{"formula": "TiN gate on 2.75-nm-thick HfO2 and 0.4-nm-thick SiO2 with 3 oxygen-plane and 4 contact-plane vacancies, a capping plane containing 1 Sc and 1 Ti, and a second plane containing 1 C", "xc": "Our DFT code (r²SCAN)", "Vth [V]": 0.645, "log10 of the gate leakage current density [A/cm²]": -8.77, "Qch/q [10¹²/cm²]": 0.954, "effective workfunction [eV]": 4.85}
{"formula": "HfN on 2.1 nm HfO2 and 0.5 nm SiO2, oxygen plane with 2 C and 1 N, second plane with 1 vacant", "xc": "Our DFT code (LDA)", "Vth [V]": -0.133, "log10 of the gate leakage current density [A/cm²]": -2.17, "Qch/q [10¹²/cm²]": 15.3, "effective workfunction [eV]": 4.07, "interfacial work of separation [J/m2]": 8.09}
{"formula": "high-k/metal gate stack of MoC, 2.4 nm HfO2 and 0.7 nm interfacial SiO2 with 1 Al at the cap plane, 3 atom(s) missing from the O plane and 4 missing from the contact plane", "xc": "Our DFT code (PBE)", "Vth [V]": 0.684, "log10 of the gate leakage current density [A/cm²]": -9.32, "Qch/q [10¹²/cm²]": 0.397, "effective workfunction [eV]": 4.90, "interfacial work of separation [J/m2]": 7.35}
{"formula": "high-k/metal gate stack of TiC over 2.5 nm HfO2 over 0.7 nm SiO2 with 2 N incorporated in the oxygen plane and 4 Ga in the contact plane", "xc": "VASP (PBE)", "Vth [V]": 0.230, "log10 of the gate leakage current density [A/cm²]": -6.74, "effective workfunction [eV]": 4.45}
{"formula": "ZrN/1.8 nm HfO2/0.82 nm SiO2 gate stack with a capping plane containing 1 Al and 1 Y", "xc": "drift-diffusion with the PBEsol barrier (HSE06 oxide band edges)", "Vth [V]": -0.801, "Qch/q [10¹²/cm²]": 22.8}
{"formula": "WC-gated stack (high-k: 2.6 nm HfO2, IL: 0.7 nm SiO2) with 2 contact-plane Re", "xc": "Our DFT code (PBE)", "Vth [V]": 0.149, "log10 of the gate leakage current density [A/cm²]": -6.76, "Qch/q [10¹²/cm²]": 7.43, "effective workfunction [eV]": 4.37, "interfacial work of separation [J/m2]": 2.11}
{"formula": "TaC on 1.8 nm HfO2 and 0.7 nm SiO2, oxygen plane with 3 N", "xc": "drift-diffusion with the PBEsol/HSE06 barrier", "Vth [V]": 0.0782}